Computed values

[r2SCAN] Au3MgSr2Ge4 (space group P-4m2, no. 115): interband part of Im ε(ω) at a photon energy of 3 eV = 12, interband part of Im ε(ω) at a photon energy of 5 eV = 6.7
[r2SCAN] MoVSi (space group P-62m, no. 189): interband part of Im ε(ω) at a photon energy of 0.5 eV = 74, interband part of Im ε(ω) at a photon energy of 0.75 eV = 71, interband part of Im ε(ω) at a photon energy of 1 eV = 51, interband part of Im ε(ω) at a photon energy of 1.25 eV = 44, interband part of Im ε(ω) at a photon energy of 1.5 eV = 41, interband part of Im ε(ω) at a photon energy of 2 eV = 32
[r2SCAN] Au10Mg (space group C2/m, no. 12): interband part of Im ε(ω) at a photon energy of 3 eV = 8.6, interband part of Im ε(ω) at a photon energy of 5 eV = 4.4
[r2SCAN] ZrCu2 (space group I4/mmm): interband part of Im ε(ω) at a photon energy of 3 eV = 11, interband part of Im ε(ω) at a photon energy of 5 eV = 13
[r2SCAN] Ru2La7Ge2 (space group Imm2, no. 44): interband part of Im ε(ω) at a photon energy of 0.5 eV = 63, interband part of Im ε(ω) at a photon energy of 0.75 eV = 33, interband part of Im ε(ω) at a photon energy of 1 eV = 27, interband part of Im ε(ω) at a photon energy of 1.25 eV = 26, interband part of Im ε(ω) at a photon energy of 1.5 eV = 31, interband part of Im ε(ω) at a photon energy of 2 eV = 26
[r2SCAN] AuBaGe2 (space group Cmcm, no. 63): interband part of Im ε(ω) at a photon energy of 3 eV = 8.9, interband part of Im ε(ω) at a photon energy of 5 eV = 10
[r2SCAN] Ga4ZrSc (space group Immm, no. 71): interband part of Im ε(ω) at a photon energy of 3 eV = 21, interband part of Im ε(ω) at a photon energy of 5 eV = 14
[r2SCAN] Tm4Ni2InGe4 (space group C2/m): interband part of Im ε(ω) at a photon energy of 0.5 eV = 38, interband part of Im ε(ω) at a photon energy of 0.75 eV = 22, interband part of Im ε(ω) at a photon energy of 1 eV = 24, interband part of Im ε(ω) at a photon energy of 1.25 eV = 25, interband part of Im ε(ω) at a photon energy of 1.5 eV = 22, interband part of Im ε(ω) at a photon energy of 2 eV = 21
[r2SCAN] IrNiCo2 (space group I-4m2, no. 119): interband part of Im ε(ω) at a photon energy of 3 eV = 20, interband part of Im ε(ω) at a photon energy of 5 eV = 6.0
[r2SCAN] AlAuAgMg (space group F-43m, no. 216): interband part of Im ε(ω) at a photon energy of 3 eV = 9.6, interband part of Im ε(ω) at a photon energy of 5 eV = 3.4
[r2SCAN] CdCoY2C (space group P4/mmm, no. 123): interband part of Im ε(ω) at a photon energy of 0.5 eV = 61, interband part of Im ε(ω) at a photon energy of 0.75 eV = 31, interband part of Im ε(ω) at a photon energy of 1 eV = 20, interband part of Im ε(ω) at a photon energy of 1.25 eV = 17, interband part of Im ε(ω) at a photon energy of 1.5 eV = 16, interband part of Im ε(ω) at a photon energy of 2 eV = 15
[r2SCAN] GaCrIr2 (space group P4/mmm, no. 123): interband part of Im ε(ω) at a photon energy of 3 eV = 29, interband part of Im ε(ω) at a photon energy of 5 eV = 8.3
[r2SCAN] Zn3Ni2Ca2 (space group C2/m, no. 12): interband part of Im ε(ω) at a photon energy of 0.5 eV = 94, interband part of Im ε(ω) at a photon energy of 0.75 eV = 52, interband part of Im ε(ω) at a photon energy of 1 eV = 28, interband part of Im ε(ω) at a photon energy of 1.25 eV = 18, interband part of Im ε(ω) at a photon energy of 1.5 eV = 13, interband part of Im ε(ω) at a photon energy of 2 eV = 11
[r2SCAN] Ga2Pt2FeMnTi2 (space group P-4m2, no. 115): interband part of Im ε(ω) at a photon energy of 3 eV = 16, interband part of Im ε(ω) at a photon energy of 5 eV = 11
[r2SCAN+rVV10] SnSb3 (space group Pmm2, no. 25): interband part of Im ε(ω) at a photon energy of 3 eV = 8.9, interband part of Im ε(ω) at a photon energy of 5 eV = 4.3
[r2SCAN] ZnCuLa (space group Pmma, no. 51): interband part of Im ε(ω) at a photon energy of 0.5 eV = 97, interband part of Im ε(ω) at a photon energy of 0.75 eV = 64, interband part of Im ε(ω) at a photon energy of 1 eV = 52, interband part of Im ε(ω) at a photon energy of 1.25 eV = 30, interband part of Im ε(ω) at a photon energy of 1.5 eV = 26, interband part of Im ε(ω) at a photon energy of 2 eV = 10
[r2SCAN] PdNiY2 (space group Pmn2_1, no. 31): interband part of Im ε(ω) at a photon energy of 3 eV = 10, interband part of Im ε(ω) at a photon energy of 5 eV = 6.1
[r2SCAN] InZn3Au12 (space group P4/mmm, no. 123): interband part of Im ε(ω) at a photon energy of 3 eV = 9.5, interband part of Im ε(ω) at a photon energy of 5 eV = 4.9
[r2SCAN] Al3Ag2NiZrSc2 (space group Amm2, no. 38): interband part of Im ε(ω) at a photon energy of 3 eV = 12, interband part of Im ε(ω) at a photon energy of 5 eV = 8.5
[r2SCAN+rVV10] Ni2Ba2Ge (space group R-3m, no. 166): interband part of Im ε(ω) at a photon energy of 0.5 eV = 44, interband part of Im ε(ω) at a photon energy of 0.75 eV = 19, interband part of Im ε(ω) at a photon energy of 1 eV = 13, interband part of Im ε(ω) at a photon energy of 1.25 eV = 14, interband part of Im ε(ω) at a photon energy of 1.5 eV = 13, interband part of Im ε(ω) at a photon energy of 2 eV = 10
[r2SCAN] Zn6CuY (space group R-3m, no. 166): interband part of Im ε(ω) at a photon energy of 3 eV = 15, interband part of Im ε(ω) at a photon energy of 5 eV = 4.8
[r2SCAN] Al5Pt2La (space group Immm, no. 71): interband part of Im ε(ω) at a photon energy of 0.5 eV = 34, interband part of Im ε(ω) at a photon energy of 0.75 eV = 29, interband part of Im ε(ω) at a photon energy of 1 eV = 32, interband part of Im ε(ω) at a photon energy of 1.25 eV = 23, interband part of Im ε(ω) at a photon energy of 1.5 eV = 21, interband part of Im ε(ω) at a photon energy of 2 eV = 23
[r2SCAN] Cu3Pt5 (space group R-3m, no. 166): interband part of Im ε(ω) at a photon energy of 0.5 eV = 104, interband part of Im ε(ω) at a photon energy of 0.75 eV = 53, interband part of Im ε(ω) at a photon energy of 1 eV = 39, interband part of Im ε(ω) at a photon energy of 1.25 eV = 30, interband part of Im ε(ω) at a photon energy of 1.5 eV = 24, interband part of Im ε(ω) at a photon energy of 2 eV = 16
[r2SCAN+rVV10] Bi2ZnBa (space group I4/mmm, no. 139): interband part of Im ε(ω) at a photon energy of 3 eV = 15, interband part of Im ε(ω) at a photon energy of 5 eV = 8.7
[r2SCAN] Rh4ZrLa2Ge3 (space group P-4m2, no. 115): interband part of Im ε(ω) at a photon energy of 0.5 eV = 38, interband part of Im ε(ω) at a photon energy of 0.75 eV = 42, interband part of Im ε(ω) at a photon energy of 1 eV = 31, interband part of Im ε(ω) at a photon energy of 1.25 eV = 25, interband part of Im ε(ω) at a photon energy of 1.5 eV = 17, interband part of Im ε(ω) at a photon energy of 2 eV = 17
[r2SCAN] AuPdGe2 (space group P2_1/m, no. 11): interband part of Im ε(ω) at a photon energy of 0.5 eV = 86, interband part of Im ε(ω) at a photon energy of 0.75 eV = 70, interband part of Im ε(ω) at a photon energy of 1 eV = 54, interband part of Im ε(ω) at a photon energy of 1.25 eV = 40, interband part of Im ε(ω) at a photon energy of 1.5 eV = 31, interband part of Im ε(ω) at a photon energy of 2 eV = 24
[r2SCAN] VNiZn2 (space group P4mm): interband part of Im ε(ω) at a photon energy of 3 eV = 21, interband part of Im ε(ω) at a photon energy of 5 eV = 10
[r2SCAN] Al2ZnAu2CuSc2 (space group P-4m2, no. 115): interband part of Im ε(ω) at a photon energy of 3 eV = 12, interband part of Im ε(ω) at a photon energy of 5 eV = 8.5
[r2SCAN] InIr5Sc4 (space group P4/mmm, no. 123): interband part of Im ε(ω) at a photon energy of 0.5 eV = 92, interband part of Im ε(ω) at a photon energy of 0.75 eV = 89, interband part of Im ε(ω) at a photon energy of 1 eV = 63, interband part of Im ε(ω) at a photon energy of 1.25 eV = 33, interband part of Im ε(ω) at a photon energy of 1.5 eV = 25, interband part of Im ε(ω) at a photon energy of 2 eV = 15
[r2SCAN] Zn4Ir (space group C2/c, no. 15): interband part of Im ε(ω) at a photon energy of 0.5 eV = 42, interband part of Im ε(ω) at a photon energy of 0.75 eV = 34, interband part of Im ε(ω) at a photon energy of 1 eV = 32, interband part of Im ε(ω) at a photon energy of 1.25 eV = 33, interband part of Im ε(ω) at a photon energy of 1.5 eV = 30, interband part of Im ε(ω) at a photon energy of 2 eV = 19
[r2SCAN] AlCu4Zr5 (space group P4/mmm, no. 123): interband part of Im ε(ω) at a photon energy of 0.5 eV = 76, interband part of Im ε(ω) at a photon energy of 0.75 eV = 49, interband part of Im ε(ω) at a photon energy of 1 eV = 36, interband part of Im ε(ω) at a photon energy of 1.25 eV = 28, interband part of Im ε(ω) at a photon energy of 1.5 eV = 23, interband part of Im ε(ω) at a photon energy of 2 eV = 18
[r2SCAN] Zn6IrCa2 (space group P-3m1, no. 164): interband part of Im ε(ω) at a photon energy of 0.5 eV = 96, interband part of Im ε(ω) at a photon energy of 0.75 eV = 67, interband part of Im ε(ω) at a photon energy of 1 eV = 43, interband part of Im ε(ω) at a photon energy of 1.25 eV = 33, interband part of Im ε(ω) at a photon energy of 1.5 eV = 28, interband part of Im ε(ω) at a photon energy of 2 eV = 18